We ran DFT (PBEsol) on Be<sub>2</sub>Zn<sub>2</sub>TeSe<sub>3</sub> (Pm) (biaxially strained by -1% in the (100) plane) and found that its frequency of the lowest Γ-point optical mode (negative values denote imaginary frequencies) is 50.81 cm⁻¹, its average high-frequency dielectric constant is 7.178 and its static refractive index n(0) averaged over directions is 2.679.
When MgAg<sub>6</sub>Al (P-6m2) is calculated with r2SCAN meta-GGA, the electron-phonon resistivity at 300 K is 6.6 uOhm cm.
When Ti2SiO (R3m) is calculated with r2SCAN meta-GGA, the frequency of the lowest Γ-point optical mode (negative values denote imaginary frequencies) is 151.9 cm⁻¹.
When Ta<sub>4</sub>W<sub>5</sub> (P-3m1) is calculated with AM05, the formation energy from the elements is -0.11 eV/atom.
We ran GW (G0W0@HSE06) on Cs<sub>6</sub>OTe<sub>2</sub> (Fm-3m) and found that its calculated lowest direct bandgap is 3.136 eV.
When HfNbCSb (P6<sub>3</sub>mc) is calculated with PET-OMat-S (machine-learned potential) (remark: without LO-TO splitting), the top zone-centre optical mode is 575 cm⁻¹.
We ran r2SCAN+rVV10 on Ti3MoCuNi (I4/mmm) and found that its V/N is 14.3 Å3/atom.
We ran PET-MAD-S 1.6 (machine-learned potential) on ZrGa<sub>2</sub>Si (P4/mmm) and found that its formation energy from the elements is -0.38 eV/atom.